Calculated properties

According to r2SCAN-D4//PBE0-D3(BJ), the gas-phase reaction GaMe2(OiPr) + NH3 → GaMe(NH2)(OiPr) + CH4 (remark: not checked against measurements) has a 298 K reaction enthalpy of -51.9 kJ/mol.

At the RPBE//r2SCAN+rVV10 level, the reaction HCl(g) → HCl(surface, split or whole) on reorganized amorphous InGaZnO4 surface with OH termination after HCl adsorption to a coverage of 6.9 nm⁻² (in-plane supercell area: 1.16 nm2) (remark: not checked against measurements; a rebuilt layer, which a real surface needn't reach; one patch of a glass that a learned potential made) shows an avg. reaction energy, zero to current coverage of -0.92 eV and a ΔEr averaged over the coverage interval starting at 5.2 nm⁻² and ending at this coverage of -1.02 eV.

At the HSE06-D3(BJ)//r2SCAN+rVV10 with a ωB97M-V cluster correction level, the etch step (*Si)3Si• + CCl4(g) → (*Si)3SiCl + CCl3(g) (the dangling bond taking Cl from CCl4) on hydrogen-terminated silicon (111) with one Si-H bond per top-layer atom (lateral cell size: 1.15 nm²) (remark: r2SCAN+rVV10 missed its lab check on barriers; no saddle was found; semilocal DFT tends to lower or remove radicals' barriers; the barrier from the intact adsorbed state is unknown) shows a largest forward energy span between any two states of the reaction profile, including desorption of 0.32 eV.

According to transition-state theory on r2SCAN+rVV10, the etch step *AlCl2 + *Cl → AlCl3(g) (the Al is an adatom, and takes Cl from the terrace) on RuAl(110) with 6.0 Cl per nm² on its terrace (1.00 nm² cell) (remark: not checked against measurements; its electronic state is in doubt; r2SCAN+rVV10's magnetism here may be an artefact; the products lie above the transition state) has a log10 k for crossing the barrier at 25 °C (k in s⁻¹) of 9.1, a log10 k for crossing the barrier at 250 °C (k in s⁻¹) of 10.7 and a log10 k for crossing the barrier at 600 °C (k in s⁻¹) of 11.5.